| compound | functional | remark | log10(k_des/s⁻¹) at 200 °C | log10(k_des/s⁻¹) at 300 °C | log10(k_des/s⁻¹) at 400 °C |
|---|---|---|---|---|---|
| CH3OH adsorbate on Ru(0001) | detailed balance with unit sticking on rev-vdW-DF2 | this method missed its lab check on binding energies | 8.6 | 9.8 | 10.7 |
| HCOOH adsorbate on Mo(321) | detailed balance with unit sticking on r2SCAN+rVV10//rev-vdW-DF2 | the same calculation in rev-vdW-DF2 missed its lab check on binding energies | -4.2 | -0.5 | 2.1 |
| SiI2 adsorbed on Si-terminated t-MoSi2(112) | detailed balance with unit sticking on r2SCAN+rVV10//rev-vdW-DF2 | the same calculation in rev-vdW-DF2 missed its lab check on binding energies; a pose with a barely broken bond is lower; some starts fell apart, so it may be short-lived | -10.5 | -5.7 | -2.3 |